DFT results

At the r²SCAN level, BaSrPt₁₀ in Pmmm shows a D(E_F) with spin-orbit interaction of 0.51 per eV per atom.
According to r²SCAN, Ta₄FeC₂ in Cmcm has a D(E_F) with spin-orbit interaction of 0.41 per eV per atom and an E_coh with spin-orbit coupling of 7.63 eV/atom.
At the r²SCAN level, Ta₂NbPd₈ in C2/m shows a D(E_F) with spin-orbit interaction of 0.57 per eV per atom.
At the r²SCAN level, Ti₆Pt₅Ga in C2/m shows a D(E_F) with spin-orbit interaction of 0.60 per eV per atom.
At the r²SCAN level, CuAu5 in P4/mmm shows a D(E_F) with spin-orbit interaction of 0.29 per eV per atom.
At the r²SCAN level, ScMn₃Pt₄ in Pmma shows a D(E_F) with spin-orbit interaction of 0.39 per eV per atom and an E_coh with spin-orbit coupling of 5.12 eV/atom.
At the r²SCAN level, Y₂IrAl in P2₁/m shows a D(E_F) with spin-orbit interaction of 0.71 per eV per atom and an E_coh with spin-orbit coupling of 5.26 eV/atom.
At the r²SCAN level, Ba2Mg3Pt2 in C2/m shows a D(E_F) with spin-orbit interaction of 0.45 per eV per atom.
At the r²SCAN level, Sc₅Ge₂Bi₂ in Cmce shows a D(E_F) with spin-orbit interaction of 0.67 per eV per atom.
At the r²SCAN level, HfTiRuRh in F4̄3m shows a D(E_F) with spin-orbit interaction of 0.85 per eV per atom and an E_coh with spin-orbit coupling of 6.31 eV/atom.
According to r²SCAN, Sc2PtCu in P4/mmm has a D(E_F) with spin-orbit interaction of 0.60 per eV per atom and an E_coh with spin-orbit coupling of 5.08 eV/atom.
At the r²SCAN level, Y₂IrAg in P4/mmm shows a D(E_F) with spin-orbit interaction of 0.61 per eV per atom.
According to r²SCAN, Hf₂TaC₃ in Pnma has a D(E_F) with spin-orbit interaction of 0.22 per eV per atom and an E_coh with spin-orbit coupling of 8.05 eV/atom.
At the r²SCAN level, ScTi₃Sn₂N₂ in P3m1 shows a D(E_F) with spin-orbit interaction of 0.57 per eV per atom.
According to r²SCAN, Zr₄Co₂In₄Sn in P2/m has a D(E_F) with spin-orbit interaction of 0.28 per eV per atom.
At the r2SCAN+rVV10 level, TlEu2Br6 in P-31m shows a D(E_F) with spin-orbit interaction of 0.58 per eV per atom.
At the r²SCAN level, Co₂Pt₄CuAu in P4mm shows a D(E_F) with spin-orbit interaction of 0.76 per eV per atom.
According to r²SCAN, Ca₂Ni₄GaSn₃ in P4̄m2 has a D(E_F) with spin-orbit interaction of 0.57 per eV per atom.
At the r2SCAN+rVV10 level, AgAuTe₂ in C2/m shows a D(E_F) with spin-orbit interaction of 0.37 per eV per atom.
According to r²SCAN, HfZn₂ in P6̄2m has a D(E_F) with spin-orbit interaction of 0.17 per eV per atom and an E_coh with spin-orbit coupling of 3.28 eV/atom.
According to r2SCAN+rVV10, BiPt₄Te₈ in R3̄m has a D(E_F) with spin-orbit interaction of 0.38 per eV per atom.
At the r²SCAN level, Ta₂ZnGa₂Al₃ in P4̄m2 shows a D(E_F) with spin-orbit interaction of 0.22 per eV per atom.
At the r²SCAN level, Ni₃In₂Sn in P6/mmm shows a D(E_F) with spin-orbit interaction of 0.59 per eV per atom.
According to r²SCAN, PdPtAuAl in P4mm has a D(E_F) with spin-orbit interaction of 0.28 per eV per atom.
At the r²SCAN level, V₂MnCoIr₂Ga₂ in P4̄m2 shows a D(E_F) with spin-orbit interaction of 0.53 per eV per atom.
At the r2SCAN+rVV10 level, Ag₂PdAuCl₈ in P1̄ shows a D(E_F) with spin-orbit interaction of 0.43 per eV per atom.
At the r2SCAN+rVV10 level, Rb₃Ce₂ThS₆ in C2/m shows a D(E_F) with spin-orbit interaction of 0.56 per eV per atom.
According to r²SCAN, La₂YPt₃Ge₄ in P4̄m2 has a D(E_F) with spin-orbit interaction of 0.37 per eV per atom.
According to r²SCAN, Pt6CuSb in P4/mmm has a D(E_F) with spin-orbit interaction of 0.73 per eV per atom.
At the r²SCAN level, Ti2Te in Cmcm shows a D(E_F) with spin-orbit interaction of 0.60 per eV per atom.
According to r²SCAN, Hf2TaRh5 in Pbam has a D(E_F) with spin-orbit interaction of 0.32 per eV per atom and an E_coh with spin-orbit coupling of 6.59 eV/atom.
At the r2SCAN+rVV10 level, Y₅PTe₅ in C2/m shows a D(E_F) with spin-orbit interaction of 0.35 per eV per atom.